Calculated properties

formula	system	method	remark	point-charge polarization with formal ionic charges [μC/cm2]
O-site co-substituted SrTiO3 perovskite (1 N + 1 F, 4-f.u. cell)	lowest arrangement found, stress-free, space group Pm, pseudocubic axes a ≤ b ≤ c	LDA	not checked against measurements; functionals give different space groups; the cell is polar, so this may be a frozen ferroelectric's response; omits the quantum motion that keeps real SrTiO3 non-polar; includes local shifts around the defects	5.4